DFT results

formula	space group	case	theory	remark	result	experiment
HfCoNiSi3	R3m	at 8 GPa	r²SCAN+rVV10	-	computed bandgap energy 0.00 eV	-
monoclinic Pb2SeSn2Te3	Cm	-	GGA-PBEsol	-	G_VRH 29.11 GPa; Young's modulus (Voigt–Reuss–Hill average) 72.48 GPa; highest phonon frequency at q = 0 for the cell used in the calculation 118.5 cm^-1; νH 0.245; longitudinal sound velocity vl (polycrystalline) 3.397 km/s; polycrystalline transverse sound velocity 1.974 km/s	-
hexagonal Ge2RhSi3Zr3	P-62m	-	HSEsol+SOC	-	computed bandgap energy 0.00 eV	-
tetragonal Mg3BN3 (magnesium boronitride)	P4/mmm	uniaxial strain ε = +2.4% along [110]	r²SCAN	-	lowest Γ-point phonon frequency excluding acoustic modes (imaginary reported as negative) 146.1 cm^-1; average κL at 300 K 13.27 W m⁻¹ K⁻¹; κ_lat ⊥ c at 300 K 15.08 W m⁻¹ K⁻¹; c-axis κ_lat at 300 K 9.653 W m⁻¹ K⁻¹; mean phonon thermal conductivity κph at 300 K, excluding phonon-isotope scattering 13.58 W m⁻¹ K⁻¹	-
cubic intermetallic TaNiGa	F-43m	+2% isotropic strain within the (001) plane	optB88-vdW	doubtful: the gap is so narrow that the bands may be crossed or inverted	computed minimum direct band gap 0.099 eV	-
rhombohedral C2Ge3Si5	R3m	-	r²SCAN	-	unit cell dimension a 3.579 Å; unit-cell parameter c 44.80 Å; mass per unit volume 3.832 g cm⁻³; average distance from each atom to its closest neighbor 2.103 Å; d_min(Ge–first shell) 2.282 Å; distance from germanium to the furthest atom in its first coordination sphere 2.374 Å	-
monoclinic intermetallic Zr3Ir6FeCo2	C2/m	-	LDA+SOC	not the ground state	magnetic moment 0.16 Bohr magnetons per atom	-
ScSi2NbO8	I-4m2	-	PET-OMat-S (machine-learned potential)	without LO-TO splitting	top zone-centre optical mode 998 cm^-1	-
tetragonal intermetallic HfZrZnAg	P4mm	-	r²SCAN+SOC	-	E_f -0.13 eV per atom	-
tetragonal BrCs2F5KMo	I4mm	+1.5% isotropic strain within the (001) plane	GAM	-	magnetic moment 0.30 Bohr magnetons per atom	-
orthorhombic SiO2 (silicon(IV) oxide)	C222_1	+1.2% shear, axes [100] and [010]	HSE06+BSE	-	lowest direct exciton binding energy 1.292 eV; RI at 589 nm (incl. excitons) 1.542	unstrained SiO2 (quartz, P3121): refractive index = 1.553 (at 589.3 nm, 293 K); unstrained SiO2 (α-quartz, P3121): exciton binding energy = 0.6 eV (single crystal, approximate, absorption edge minus first exciton peak)
hexagonal BaRh3B2 (barium rhodium boride)	P6/mmm	-	GGA-PBEsol	-	room-temperature resistivity 18.2 uOhm cm	-
rhombohedral GeSe2 (germanium(IV) selenide)	R-3m	-	r²SCAN-L	-	density of states within about 0.2 eV of the Fermi energy 0.466 states/eV per atom; avg. Fermi velocity vF 3.808 10⁵ m/s	-
hexagonal intermetallic SrRh3Ga2	P6/mmm	-	r²SCAN	-	K0 134 GPa	-
monoclinic LaScTa2O8 (lanthanum scandium tantalum oxide)	C2	-3% biaxial strain parallel to (100), zero out-of-plane strain	r²SCAN	-	computed minimum direct band gap 4.328 eV	-
rhombohedral BaBiO3 (barium bismuth oxide)	R3	-	r²SCAN	-	lowest Γ-point phonon frequency excluding acoustic modes (imaginary reported as negative) 90.40 cm^-1; direction-averaged optical dielectric constant 4.722; static refractive index n(0) averaged over directions 2.173; double refraction (ne − no) -0.267	BaBiO3 (C2/m): electronic permittivity = 5.7